DFT results

According to PBE, ZrO2 in C2/m has a crystal density of 4.517 g cm⁻³, a mean NN distance of 2.016 Å, a unit-cell edge length a of 13.33 Å, a lattice constant b of 4.007 Å, a unit-cell edge length c of 7.101 Å and a lattice angle β of the conventional cell of 107.1 °. In experiments on ZrO2 (phase not stated), the density is 5.89 g/cm³.

According to GW (G0W0 from PBE), Mo2S2SeTe in P3m1 (+2% uniaxial strain along [0001]) (remark: doubtful) has a calculated E_gap of 0.87 eV.